Simulation summary

## NbSi2 in P6222, added Na atom, having taken the site of one Si, which it pushed off
r²SCAN results
magnetic moment of Na: 0 μB
relaxation volume: 23.9 Å³
shortest Na-Si distance: 2.33 Å
shortest Na-Nb distance: 2.53 Å